Simulation summary

Mg4PdSn (I422) by revTPSS (remark: doubtful: it includes the strain energy of another functional's geometry) => formation energy -0.3 eV per atom
ordered ZnTe0.75Se0.25 (Amm2, #38) by r2SCAN => formation energy -0.6 eV per atom
BaLaAg2Sn2 (P-3m1, #164) by PBEsol => formation energy -0.6 eV per atom
RbSnInBr4Cl2 (C2, #5) by PET-MAD-S 1.6 (machine-learned potential) => formation energy -1.4 eV per atom
Sr2CuGa3 (Pmm2, #25) by SCAN (remark: doubtful: it includes the strain energy of another functional's geometry) => formation energy -0.5 eV per atom
BaSrPdGa (R3m, #160) by PBEsol => formation energy -0.5 eV per atom
Ag2LiAsTe4 (I-4) by LDA (remark: doubtful: it includes the strain energy of another functional's geometry) => formation energy 0.0 eV per atom
MgZrSb (P4/nmm) by HSE06 => formation energy -0.7 eV per atom